First-principles data

DD-r2SCANH with spin-orbit coupling run on AgTl2AsS4 in I-42m finished: lowest direct band-to-band transition energy minus band gap in DD-r2SCANH = 0.00 eV